DFT results

Within GGA-PBEsol, MgPb7Se8 (P-1) is found to have a computed widest gap near the Fermi level of 0.412 eV and a computed gap between filled and empty levels of 0.412 eV.
Within HSE06, the (100) facet of RbK2H2F (I4/mmm) (film thickness 7.9 Å) is found to have a computed band gap of 3.17 eV.
Within GGA-PBEsol, the (11-20) facet of TiCo2Al2 (R3m) (film thickness 8.2 Å) (remark: doubtful: the cells may differ in a second way, such as a distortion that only some of them made, so their differences needn't come from the stated change) is found to have a net moment of 0.13 μB per atom.
Within rVV10, In8MgSe7 (Cm) (close pair) (remark: doubtful) is found to have an interaction energy of the pair (negative for attraction) of -0.896 eV.
The (10-10) facet of MnCuGa (P-62m) (film thickness 14.1 Å) was studied in r²SCAN, where its density of states within about 0.2 eV of the Fermi level equals 0.447 states/eV per atom, its spin polarisation near the Fermi level equals -33.43 % and its largest spin moment on one atom equals 4.080 μB.
TaMo2Se6 (Cm) was studied in rev-vdW-DF2, where its volume equals 20.8 Å³ per atom.
Ag6NiRh2Au3 (Cmmm) was studied in AM05, where its net moment equals 0.10 μB per atom.
InGaAlP3 (Cc) was studied in PET-OMat-S+D3(BJ) (machine-learned potential) (remark: without LO-TO splitting), where its top optical phonon equals 441 cm⁻¹.
A Nb dopant on a Zr site (Nb_Zr) in Zr2GaN (P63/mmc) (1 of 16 replaced) was studied in r2SCAN+SOC (remark: doubtful), where its substitution energy equals 0.96 eV.
Within GGA-PBEsol, the neutral Sc self-interstitial (Sc_i) in Sc3IrO7 (C2221) (44-site supercell, all Δμ = 0 relative to the elemental phases) (remark: not the ground state) is found to have a defect formation energy of -5.68 eV.
Within HSE06, Fe4SiGe3 (R3) (remark: doubtful: it includes the strain energy of another functional's geometry) is found to have an energy of mixing from FeSi and FeGe in the P213 structure of 26.95 meV/atom.
Within r²SCAN, SrCa2Cu3O6 (C2/m) is found to have an energy of formation of -1.96 eV per atom.